Crystal  Symmetry  System  Functional  Remark  Result  measured
Li4GeS4  Pnma  -  r2SCANh  -  computed lowest direct bandgap 3.71 eV; density ρ 2.27 g/cm3; decomposition energy (negative if stable) -23 meV/atom  band gap 4.13 eV (orthorhombic), density 2.255 g/cm³ (orthorhombic, X-ray density)
niobium vanadium selenide (NbV2Se3)  Cmcm, No. 63  -  r2SCAN+rVV10  -  formation energy from the elements -0.90 eV per atom  -
intermetallic PtHg2  P4/mmm, No. 123  -  r2SCAN  -  shear modulus 29 GPa; E 79 GPa  -
Fe2Al7Si2  P21/c  double counting: fixed, bands: pbesol, kelvin: 600  PBEsol+DMFT at 600 K with a fixed double counting, paramagnetic  -  DMFT-calculated electronic gap of the paramagnet 0.0 eV; effective mass enhancement from dynamical mean-field theory 1.13; linear specific-heat coefficient γ (DMFT, per f.u.) 7.8 mJ/(mol K²); long-time local moment from DMFT 0.09 Bohr magnetons; maximum root-mean-square z component of the instantaneous local moment in DMFT 1.60 Bohr magnetons  -
GeIrF8  C2  -  r2SCAN+rVV10  the magnetic order is undecided  maximum on-site magnetic moment 0.44 Bohr magnetons; μ0M 0.00 T; energy of the lowest non-ferromagnetic order relative to the ferromagnetic state 0.0 meV per magnetic atom  -
MnCa3AsF5  P-3m1, No. 164  -  r2SCAN+U  -  computed energy band gap 1.90 eV  -
SbSeI  Pnma, No. 62  -  r2SCAN+rVV10  -  magnetic moment per atom 0.00 Bohr magnetons per atom  -
Li2C2O4·8H2O  P-1  -  r2SCAN+rVV10  -  density ρ 1.78 g/cm3; decomposition energy (negative if stable) 38 meV/atom; atomisation energy per atom 4.03 eV per atom  -